DFT results

Task: estimate the r2SCAN+rVV10 result for a Fe monomer on Mo(110).
Answer: nearest-neighbour distance to Mo at the preferred adsorption site 2.44 angstrom, height h at the preferred adsorption site, above the top atom of the clean surface 1.84 angstrom, Bader partial charge at the energetically preferred site -0.06 e and Hirshfeld spin moment (absolute value) of the adsorbed atom at its global-minimum adsorption site 3.01 μB